Calculated properties

Calculations on Mn3P4 [#12] with DFT (r2SCAN) yield a mean Bader charge (Mn) of 0.76 e and a mean Bader charge (P) of -0.57 e.
With r²SCAN + spin-orbit coupling, we obtain for K2TlCd2F7 [I4/mmm] a valence spin splitting of 0.00 meV, a valence spin splitting coefficient α of 0.00 eV Å, a conduction spin splitting of 0.00 meV and a conduction spin splitting coefficient α of 0.00 eV Å.
With DFT (r2SCAN), we obtain for Na4MgGe2Se6 [C2] a mean Bader charge (Na) of 0.86 e, a mean Bader charge (Mg) of 1.68 e, a mean Bader charge (Ge) of 0.81 e and a mean Bader charge (Se) of -1.12 e.
Calculations on C19H16O3 [#2] with r²SCAN+rVV10 yield a mean Bader basin volume (C) of 9.8 Å³, a mean Bader basin volume (H) of 6.3 Å³ and a mean Bader basin volume (O) of 16.3 Å³.
Calculations on Sc8Ge3PSe4 [#166] with DFT (r2SCAN) yield a shear modulus of 56.2 GPa, a Young's modulus of 138 GPa, a Poisson ratio of 0.23, a density of 4.67 g/cm³, a hydrostatic bulk modulus of 83.6 GPa and a universal anisotropy index of 0.30.
With DFT (r2SCAN), we obtain for Th3Pt4 [R-3] a plasma frequency of 2.76 eV, a rms Fermi velocity of 3.34 ×10⁵ m/s, a resistivity times mean free path of 23.4 ×10⁻¹⁶ Ω m², a lowest plasma frequency of 2.31 eV, a highest plasma frequency of 3.50 eV and a resistivity times mean free path along best axis of 15.8 ×10⁻¹⁶ Ω m².
With r²SCAN+U, we obtain for PaCr2SrO8 [#119] an electrons per atom (filled shells, O 2p) of 4.8 and a band centre from the valence band top (filled shells, O 2p) of -3.88 eV.
With DFT (r2SCAN), we obtain for YCu12 [I4/mmm] a volume of 13 Å³/atom.
With DFT (r2SCAN), we obtain for Li2PtGa [F-43m] a nearest neighbours (Li–Li) of 2.60 Å and a nearest neighbours (Pt–Ga) of 2.60 Å.
Calculations on SnBiAgSe3 [#11] with r²SCAN+rVV10 yield a calculated least direct gap with spin-orbit coupling of 0.78 eV.
With DFT (r2SCAN), we obtain for InZn2SiAs4 [#121] an energy of formation of -0.2 eV/atom.
Calculations on MgFe2(PO4)2 [P1] with r²SCAN+U yield an electrons per atom (filled shells, Fe 3d) of 6.2, a band centre from the valence band top (filled shells, Fe 3d) of -3.58 eV, an electrons per atom (filled shells, P 3p) of 1.0, a band centre from the valence band top (filled shells, P 3p) of -7.07 eV, an electrons per atom (filled shells, O 2p) of 5.1 and a band centre from the valence band top (filled shells, O 2p) of -4.80 eV.
Calculations on RuNi2Se4 [#2] with DFT (r2SCAN) yield a shear modulus of 53.2 GPa, a Young's modulus of 136 GPa, a Poisson ratio of 0.28, a density of 7.34 g/cm³, a hydrostatic bulk modulus of 99.3 GPa and a universal anisotropy index of 0.61.
With DFT (r2SCAN), we obtain for CsPa2O6 [Fd-3m] a volume of 21 Å³/atom.
Calculations on VNiP [P-62m] with DFT (r2SCAN) yield a log moment slope with log volume of 3.57 and a hydrostatic bulk modulus of 179 GPa.
Calculations on MnGeO4 [#65] with r²SCAN+U yield an elastic constant (C11) of 566 GPa, an elastic constant (C12) of 17.1 GPa, an elastic constant (C13) of 125 GPa, an elastic constant (C22) of 495 GPa, an elastic constant (C23) of 194 GPa and an elastic constant (C33) of 550 GPa.
Calculations on PdNi2Y8 [#12] with DFT (r2SCAN) yield a net moment of 0.1 μB/atom.
Calculations on Li2CaPbBr6 [R3] with r²SCAN+rVV10 yield a volume of 28 Å³/atom.
With DFT (r2SCAN), we obtain for YPtAu2 [I4/mmm] an absorption of a small sphere in water (400 to 700 nm) of 14 μm²/μm³ and an absorption of a small sphere in water (700 to 1350 nm) of 7.0 μm²/μm³.
Calculations on La2MoO6 [I-42m] with r²SCAN shifted to the HSE06 gap yield an onset of direct absorption at 1 per μm of 5.22 eV, a calculated onset above band gap of 0.21 eV, an onset of direct absorption at 10 per μm of 5.60 eV, a direct absorption at 589 nm of 0.00 per μm and an efficiency of an ideal solar cell 0.5 μm thick by direct absorption of 0.0 %.
With r²SCAN+U, we obtain for CuFeCrO4 [P4122] a mean electron mass of 4.50 m_e.
Calculations on Ag4ScCa3 [#123] with DFT (r2SCAN) yield an energy of formation of -0.3 eV/atom.
With r²SCAN+rVV10, we obtain for AuY6Te2 [#62] a net spin moment (with spin-orbit coupling) of 0.65 μB per formula unit.
Calculations on La3CSb [P63/mmc] with r²SCAN+rVV10 yield a nearest neighbours (La–C) of 2.55 Å and a nearest neighbours (La–Sb) of 3.54 Å.